tetragonal F$_2$HLi (I$\bar{4}$m2, no. 119) by hybrid DFT (HSE06) → theoretical direct band gap 9.99 eV, mass density 1.79 g/cm³; vs expt.: F2HLi (R-3m): density = 2.22 g/cm³
hexagonal NaNbO$_2$ (P$\bar{6}$m2, no. 187) by hybrid DFT (HSE06) → theoretical direct band gap 2.41 eV
monoclinic ordered Ba$_{0.5}$Ca$_{0.5}$F$_3$ (P2/m, no. 10) by hybrid DFT (HSE06) → theoretical direct band gap 2.36 eV
tetragonal BLiMgN$_2$ (I$\bar{4}$m2, no. 119) by hybrid DFT (HSE06) → theoretical direct band gap 4.69 eV, mass density 1.85 g/cm³, energy relative to competing phases -12 meV per atom; vs expt.: BLiMgN2 (tetragonal): density = 1.81 g/cm³ (X-ray density)
KReO4(CO2) (C2) by DFT (r2SCAN) → theoretical direct band gap 4.90 eV
orthorhombic Br$_3$KSn (Cmcm, no. 63) by hybrid DFT (HSE06) → theoretical direct band gap 2.89 eV
tetragonal CeN$_2$TeTh (I4mm, no. 107) by hybrid DFT (HSE06) → theoretical direct band gap 1.67 eV
ferroelectric NNaO$_2$ by hybrid DFT (HSE06) → theoretical direct band gap 4.55 eV; vs expt.: optical gap = 3.14 eV (single crystal, 298 K, approximate, optical absorption edge)
orthorhombic Ag$_2$BaS$_4$Sn (I222, no. 23) by hybrid DFT (HSE06) → theoretical direct band gap 1.94 eV
orthorhombic CaCl$_2$ (Pnnm, no. 58) by hybrid DFT (HSE06) → theoretical direct band gap 6.89 eV, mass density 2.14 g/cm³; vs expt.: band gap = 10.5 eV (single crystal, XPS and quantum yield), density = 2.16 g/cm³ (298 K)
orthorhombic O$_4$SnTi (Pnc2, no. 30) by hybrid DFT (HSE06) → theoretical direct band gap 4.71 eV
half-Heusler LiMgSb (F$\bar{4}$3m, no. 216) by hybrid DFT (HSE06) → theoretical direct band gap 2.47 eV